DFT-PBE gives ordered Zr0.5Ti0.5O2 (P2_1/m, monoclinic) a mean electron mass of 1.28 m_e.
PET-OMAD-S (machine-learned potential) gives ordered Sb2Se1.5Te1.5 (C2, monoclinic) an energy of formation of -0.09 eV/atom.
r²SCAN+rVV10 gives Mo3NbN4 (P-3m1, trigonal) a density of states within about 0.4 eV of the Fermi level of 0.436 states/eV per atom.
DFT-PBE gives BaBPF10 (P-62m, hexagonal) (ε_biax = +1.5% in the (0001) plane) a strain normal to the (0001) plane of -1.813 %.